DFT-r2SCAN predicts that Sr2(CN2)Cl2 [C2/m] has a magnetization M of 0.0 μB/atom.

VASP (PBEsol) gives 10^20.7 cm⁻³ Al-doped 4H-SiC from growth at 2200 °C and anion share 1 (remark: in holes, at the solubility limit) a common logarithm of the doping limit per cubic centimetre of 20.70.